## NbTaSi2As2 (P4mm, #99)
r2SCAN results
average Bader volume of Ta: 13.7 Å3
average Bader volume of Nb: 13.6 Å3
average Bader volume of Si: 15.2 Å3
average Bader volume of As: 19.5 Å3

## Zr2HfY3N6 (C2/m, #12)
r2SCAN results
rigidity modulus: 158 GPa
E: 382 GPa
ν: 0.21
density: 7.54 g/cm³
modulus of hydrostatic compression: 218 GPa
A^U: 0.04

## Ga2ScCa (Amm2, #38)
r2SCAN results
reflectance (λ = 450 nm): 44 %
reflectance (λ = 550 nm): 50 %
reflectance (λ = 633 nm): 55 %
reflectance (λ = 650 nm): 55 %

## AcInIO6 (P312)
r2SCAN results
site-resolved magnetic moment (I): 0.11 μ_B
site-resolved magnetic moment (O): 0.12 μ_B